Computed values

Task: estimate the r2SCAN+rVV10 result for dicarbonyl(methylcyclopentadienyl)(nitrosyl)molybdenum adsorbed on a full inhibitor layer of bis(dimethylamino)dimethylsilane (bound by SiMe2(NMe2)2 + H* → SiC4H12N* + C2H7N; 1.8 per nm²), less one molecule per cell, on OH-terminated amorphous Al2O3 (7.2 OH nm⁻²) (1.11 nm² cell) (remark: one patch of a glass that a learned potential made; the slab has a lower form).
Answer: shortest distance from the molecule's O to the surface's Al 2.09 Å, height of the precursor's Mo above the undisturbed layer's top heavy atom 0.0 Å and net Bader charge of the adsorbed molecule -0.03 e